DFT results

Calculations on the intermediate in the aqueous oxidation of the Ge-Si bond of GeH(SiH3)(OH)-SiH3 (a cluster model of SiGe) by H2O2 with NH3 (3 further explicit waters, etchant at 1 mol/L, its parts already together, multistep oxidation; at this point: with the bond whole) with ωB97M-V/SMD//B3LYP-D4 yield a Ge-Si Wiberg bond order (bond to the leaving group) of 0.91, an intrinsic atomic orbital charge on the central Ge of 0.40 e and an intrinsic atomic orbital charge on the leaving Si of 0.59 e.